Calculated properties

At the r2SCAN+rVV10 level, benzotriazole adsorbed on bare Co(0001) (adsorbed as the whole molecule, 1.19 per square nanometre) shows a min. d(C–Co), adsorbate C to surface Co of 2.02 Å, a min. d(N–Co), adsorbate N to surface Co of 2.08 Å, a largest N-N bond length change upon adsorption of 0.069 Å, a largest C-C bond length change upon adsorption of 0.061 Å and a largest C-H bond length change upon adsorption of 0.014 Å.